Relaxed structures from a DFT study of interstitial Ni in GaAlSb2 (P-4m2)

They can include metastable forms and reference structures, such as a clean host or a free molecule. Learned potentials proposed many of the starting structures, and made any amorphous part.

A periodic cell (Al12Ga12NiSb24), relaxed in DD-RSH-CAM:
49
Lattice="-4.3383 -8.6766 -6.1288 4.3383 -8.6766 6.1288 -8.6766 4.3383 6.1288" pbc="T T T"
Al -6.547 -6.492 -3.081
Sb -2.186 -12.984 -1.572
Sb -6.547 -8.676 -1.58
Sb -2.197 -4.374 -1.57
Sb -2.165 -8.681 -1.511
Sb -6.554 -4.339 -1.527
Ga -0.037 -13.007 -0.013
Ga -4.399 -8.68 -0.03
Ga 0.007 -8.682 0.017
Ga -0.041 -4.35 -0.017
Ga -8.727 -4.342 0.004
Ga -4.358 -4.345 -0.016
Sb -0.042 -15.178 1.512
Sb -0.019 -10.857 1.538
Sb -4.353 -10.848 1.508
Sb -8.637 -6.561 1.546
Sb -4.337 -6.515 1.514
Sb 0.002 -6.505 1.53
Sb -4.349 -2.175 1.515
Sb -0.024 -2.174 1.501
Sb -8.654 -2.125 1.55
Ni -9.825 -4.35 2.217
Al -6.523 -10.843 3.035
Al -10.86 -6.48 3.017
Al -2.173 -6.515 3.05
Al -10.873 -2.206 3.021
Al -2.182 -2.177 3.038
Al -2.197 -10.852 3.061
Al 2.149 -10.863 3.063
Al -6.481 -6.511 3.074
Al 2.164 -6.494 3.06
Al -6.493 -2.168 3.074
Sb -6.541 -13.007 4.564
Sb -6.542 -8.688 4.574
Sb -2.193 -8.681 4.577
Sb 2.139 -8.678 4.566
Sb -6.515 -4.34 4.587
Sb -2.188 -4.343 4.567
Sb -6.545 0.011 4.57
Ga -4.382 -8.669 6.09
Ga -0.024 -8.679 6.116
Ga 4.305 -8.672 6.11
Ga -4.348 -4.345 6.122
Ga -0.012 -4.337 6.098
Ga -4.385 -0.015 6.086
Sb -4.365 -6.517 7.65
Sb -0.03 -6.503 7.637
Sb -4.356 -2.168 7.642
Al -2.195 -6.5 9.169

A periodic cell (Al12Ga12NiSb24), relaxed in r2SCAN+rVV10:
49
Lattice="-4.3383 -8.6766 -6.1288 4.3383 -8.6766 6.1288 -8.6766 4.3383 6.1288" pbc="T T T"
Ni -3.194 -8.664 -3.918
Al -6.519 -6.49 -3.059
Sb -2.156 -12.981 -1.56
Sb -2.149 -4.364 -1.55
Sb -6.488 -8.671 -1.548
Sb -2.188 -8.677 -1.494
Sb -6.507 -4.325 -1.527
Ga -4.316 -13.006 -0.02
Ga -8.642 -8.681 -0.005
Ga -4.351 -8.674 0.016
Ga -12.976 -4.338 0.008
Ga -8.673 -4.339 0.003
Ga -4.317 -4.335 -0.024
Sb -0.036 -15.127 1.513
Sb -4.315 -10.851 1.518
Sb 0.03 -10.831 1.501
Sb -8.65 -6.515 1.51
Sb -4.314 -6.497 1.511
Sb 0.033 -6.504 1.505
Sb -8.659 -2.168 1.514
Sb -4.317 -2.171 1.505
Sb -0.026 -2.221 1.526
Al -2.139 -10.846 3.047
Al -10.828 -6.467 3.027
Al -6.483 -6.505 3.048
Al -2.138 -6.499 3.041
Al -10.842 -2.198 3.03
Al -6.488 -2.168 3.042
Al -6.487 -10.856 3.054
Al -2.175 -2.179 3.078
Sb -6.49 -13.025 4.584
Sb -6.464 -8.675 4.578
Sb -2.128 -8.668 4.575
Sb 2.211 -8.674 4.608
Sb -2.161 -4.351 4.603
Sb -6.475 -4.336 4.578
Sb -6.461 0.001 4.575
Ga -4.295 -8.683 6.111
Ga 0.033 -8.677 6.12
Ga -8.643 -8.641 6.071
Ga -8.628 -4.327 6.1
Ga -4.326 -4.337 6.136
Ga -8.634 -0.021 6.075
Sb -4.338 -6.519 7.637
Sb 0.011 -6.499 7.627
Sb -4.33 -2.168 7.654
Al -6.495 -6.514 9.2
Al -2.16 -6.505 9.169
Al -6.493 -2.157 9.201

A periodic cell (Al12Ga12NiSb24, charge +1, atomic moments summing to 0.7 μB), relaxed in r2SCAN+rVV10:
49
Lattice="-4.3383 -8.6766 -6.1288 4.3383 -8.6766 6.1288 -8.6766 4.3383 6.1288" pbc="T T T"
Al -6.53 -6.48 -3.07
Sb -6.521 -8.672 -1.568
Sb -2.167 -12.968 -1.528
Sb -2.126 -8.675 -1.465
Sb -2.174 -4.379 -1.527
Sb -6.545 -4.337 -1.486
Ga -0.015 -12.998 0
Ga -4.39 -8.675 -0.016
Ga -0.015 -4.353 0.001
Ga -8.725 -4.337 0.02
Ga -4.346 -4.339 -0.009
Sb -0.034 -15.172 1.509
Sb -4.319 -10.848 1.505
Sb -4.307 -6.505 1.511
Sb 0.022 -6.503 1.539
Sb -4.321 -2.175 1.515
Sb -0.018 -2.164 1.491
Sb -0.001 -10.864 1.556
Sb -8.621 -6.57 1.559
Sb -8.626 -2.104 1.56
Ni -9.719 -4.34 2.348
Al -6.493 -10.843 3.038
Al -10.86 -6.496 3.005
Al -10.863 -2.178 3.006
Al -2.179 -10.851 3.079
Al 2.174 -10.864 3.076
Al -6.45 -6.508 3.087
Al -2.153 -6.509 3.063
Al 2.178 -6.483 3.081
Al -6.456 -2.169 3.092
Al -2.164 -2.186 3.053
Sb -6.522 -13.008 4.595
Sb -6.536 -8.691 4.594
Sb -2.158 -8.677 4.599
Sb 2.158 -8.674 4.598
Sb -6.486 -4.34 4.622
Sb -2.171 -4.343 4.599
Sb -6.535 0.023 4.593
Ga 0.001 -8.679 6.131
Ga 4.324 -8.663 6.117
Ga -4.359 -8.647 6.059
Ga -4.32 -4.34 6.14
Ga 0 -4.333 6.11
Ga -4.361 -0.03 6.069
Ga -8.626 -4.348 6.177
Sb -0.001 -6.499 7.631
Sb -4.344 -6.523 7.656
Sb -4.341 -2.158 7.659
Al -2.162 -6.496 9.17
